Simulation summary

formula, space group, method, result
TaRu3, No. 166, r2SCAN, lightness (L*) 82; CIE a* 1; CIELAB b* 1; CIELAB chroma 1
Li2MnHfO4, No. 119, r2SCAN+U, calculated minimum direct energy gap 2.46 eV; calculated fundamental gap including spin–orbit effects 2.45 eV